Simulation summary

NiSi₂ (C₁) system at a degree of Si richness of 0.15
functional: PBE (five facets)
area fraction of the dominant facets: 59.7 %

CuBe (B2) at Be richness 0.8
functional: PBE surface energies in the Wulff construction
area fraction of the dominant facets: 46.8 %